At the PET-OMat-S (machine-learned potential) level, a neutral Zn vacancy (VZn) (next to 2 Ni and 7 Zn) in orthorhombic NiZn₆ (Cmcm, orthorhombic) (28-atom cell, Ni-rich) shows a defect formation enthalpy ΔHf of 0.97 eV. According to GGA-PBEsol, W substituting for Mo (WMo) in tetragonal TiMoAl₄ (I4̄m2, tetragonal) (1 in 4) has a D(E) averaged from about 0.4 eV below to about 0.4 eV above EF of 0.623 states/eV per atom. At the LDA level, Hf2S3Te (Pm) (remark: doubtful: it includes the strain energy of another functional's geometry) shows a ΔHf of -1.46 eV/atom. According to HSE, Mg substituting for Si (MgSi) (site 3 of 7) in 21R-SiC (3.57% Mg) (remark: doubtful: the moment doesn't fit the electron count, so bands are partly filled on this k-mesh) has a computed largest spacing between adjacent energy levels near the Fermi level of 1.208 eV, a computed gap between the highest occupied and lowest unoccupied levels of 0.000 eV, a total spin magnetic moment of the cell of 1 Bohr magnetons and a maximum spin magnetic moment on a single atom of 0.153 Bohr magnetons. Experiment gives undoped SiC (21R, R3m) a band gap of 2.86 eV (exciton energy gap, at 4.2 or 6 K). According to PBEsol+DMFT, orthorhombic LiScTi₂O₆ (Pmc2₁, orthorhombic) has a maximum dynamically screened moment of a d shell in the paramagnetic state of 0.000 Bohr magnetons and a largest instantaneous d-shell magnetic moment of 1.171 Bohr magnetons. According to HSE, cubic NbCoPb (F4̄3m, cubic) has a lattice parameter along the a axis of 5.978 Å, a mass density of 11.16 g/cm³, a ⟨dNN⟩ of 2.589 Å and a mean Co–neighbor distance (8 nearest neighbors) of 2.589 Å. At the vdW-DF2 level, Cu substituting for Hg (CuHg) in monoclinic MgHgZnTe₃ (Cm, monoclinic) (1 in 6) (remark: doubtful: it includes the strain energy of another functional's geometry) shows a substitution energy E_sub of 0.09 eV. At the revPBE0 level, monoclinic Sr₂ZnAsBi (P2₁/m, monoclinic) shows a computed largest spacing between adjacent energy levels near the Fermi level of 1.241 eV and a computed gap between the highest occupied and lowest unoccupied levels of 1.241 eV. At the GGA-PBEsol level, a (110) film of TaPt₅ (about 14 Å thick ({311} on the underlying cubic axes)) shows a D(E) averaged from about 0.2 eV below to about 0.2 eV above EF of 0.655 states/eV per atom. At the TM level, rhombohedral Li₂OsCl₆ (R3̄, rhombohedral) shows a net spin moment of 0.22 μB/atom. At the GGA-PBEsol level, a neutral C vacancy (next to 6 Hf) in Hf2Nb2VC5 (R-3m) (40-atom cell) shows a D(E) averaged from about 0.4 eV below to about 0.4 eV above EF of 0.375 states/eV per atom. At the EV93 level, the (010) monoclinic Tl₂HfSe₃ surface (P2₁/m, monoclinic) (5.9 Å film) shows a CBM depth below vacuum of 3.17 eV.